{"compound": "InAl₅Sb₆", "space_group": "Pm", "system": "substitutional Sn on the Sb site (site 3 of 6), 8.33% Sn doping", "method": "r2SCAN meta-GGA", "unit-cell edge length a [Å]": 7.643, "cell length b [Å]": 4.406, "lattice parameter c [Å]": 10.85, "average nearest-neighbor distance at the 4-coordinate dopant site [Å]": 2.689, "change in average atomic volume [%]": 0.110}
{"compound": "CrMnPd₆", "space_group": "P4/mmm", "system": "substitutional Zn on the Mn site, 1 out of 4", "method": "r2SCAN meta-GGA", "unit-cell edge length a [Å]": 3.893, "lattice parameter c [Å]": 7.791, "average nearest-neighbor distance at the 12-coordinate dopant site [Å]": 2.749, "change in average atomic volume [%]": -0.233}
{"compound": "Au8Ag3Al2", "space_group": "Cmmm", "method": "r2SCAN meta-GGA", "remark": "doubtful: the k-mesh, or the interpolation on it, may be too coarse", "unit-cell edge length a [Å]": 7.450, "cell length b [Å]": 15.03, "lattice parameter c [Å]": 4.271}
{"compound": "Mn₃Co₅Ni₂", "space_group": "P4mm", "system": "substitutional Fe on the Co site (site 1 of 5), 20% Fe doping", "method": "DFT (PBEsol)", "remark": "not the ground state; doubtful", "unit-cell edge length a [Å]": 2.424, "lattice parameter c [Å]": 17.62, "average nearest-neighbor distance at the 12-coordinate dopant site [Å]": 2.477, "change in average atomic volume [%]": 0.520}
{"compound": "Ag₂Cu₅Al₅", "space_group": "P3m1", "method": "r2SCAN meta-GGA", "unit-cell edge length a [Å]": 2.779, "lattice parameter c [Å]": 25.45}
{"compound": "D019 Fe3Ga", "space_group": "P63/mmc", "system": "Ni substituting for Ga, 1 in 6", "method": "DFT (PBEsol)", "unit-cell edge length a [Å]": 5.054, "lattice parameter c [Å]": 4.070, "average nearest-neighbor distance at the 12-coordinate dopant site [Å]": 2.507, "change in average atomic volume [%]": -2.486}
{"compound": "Ta₂Nb₂TiC₅", "space_group": "R3m", "method": "r2SCAN meta-GGA", "unit-cell edge length a [Å]": 3.146, "lattice parameter c [Å]": 38.46}
{"compound": "Zr8C4O3", "space_group": "C2/m", "system": "B substituting for C (site 3 of 3), 1 in 8", "method": "r2SCAN meta-GGA", "unit-cell edge length a [Å]": 9.304, "cell length b [Å]": 9.355, "lattice parameter c [Å]": 6.583, "average nearest-neighbor distance at the 6-coordinate dopant site [Å]": 2.355, "change in average atomic volume [%]": 0.797}
{"compound": "V₂MoB₄", "space_group": "Immm", "system": "substitutional C on the B site (9-fold site), 1 out of 20", "method": "r2SCAN meta-GGA", "unit-cell edge length a [Å]": 2.996, "cell length b [Å]": 3.091, "lattice parameter c [Å]": 13.30, "average nearest-neighbor distance at the 2-coordinate dopant site [Å]": 1.761, "change in average atomic volume [%]": -0.460}
{"compound": "FeCo₃", "space_group": "R3̄m", "method": "DFT (PBEsol)", "unit-cell edge length a [Å]": 2.465, "lattice parameter c [Å]": 24.15}
{"compound": "IrGe4", "space_group": "P3121", "system": "Re substituting for Ir, 1 in 6", "method": "r2SCAN meta-GGA", "unit-cell edge length a [Å]": 6.249, "lattice parameter c [Å]": 7.829, "average nearest-neighbor distance at the 8-coordinate dopant site [Å]": 2.544, "change in average atomic volume [%]": 0.597}
{"compound": "LaTaN2O", "space_group": "Fmm2", "system": "As substituting for N (6-fold site), 1 in 16", "method": "r2SCAN meta-GGA", "unit-cell edge length a [Å]": 7.922, "cell length b [Å]": 8.400, "lattice parameter c [Å]": 8.268, "average nearest-neighbor distance at the 2-coordinate dopant site [Å]": 2.397, "change in average atomic volume [%]": 3.986}